Calculated properties

stannite Cu2MnGeSe4 by hybrid DFT (HSE06) => highest spin magnetic moment among all atomic sites 4.554 μB
InAl2N2P (space group P3m1, no. 156) by AM05 => electronic DOS in a window of about ±0.2 eV centered on the Fermi energy 0.068 states/eV per atom
Ba3ZnO4 (space group Amm2, no. 38) by DFT (r2SCAN) => E_form -2.33 eV atom⁻¹
ZrNbMo2Si2 (space group Pmn2_1, no. 31) by r²SCAN+SOC => electronic DOS in a window of about ±0.4 eV centered on the Fermi energy 0.560 states/eV per atom
Mg2Zn3Se3Te2 (space group Cm, no. 8) by PET-OMAD-S+D3(BJ) (machine-learned potential) => E_form -0.67 eV atom⁻¹
CdPb2ZnO4 (space group Imm2, no. 44) by DFT (PBEsol) (remark: doubtful) => orientationally averaged effective hole mass (harmonic average) 1.351 m_e
PtTl2F6 (space group P-3m1, no. 164), uniaxial strain ∥ [1-100]: +3%, transverse dimensions constant by r²SCANh => theoretical minimum direct band gap 3.635 eV, optical transition energy (median) 8.205 eV
ZrGe3 (space group Cmcm, no. 63) by r²SCAN+SOC => E_form -0.37 eV atom⁻¹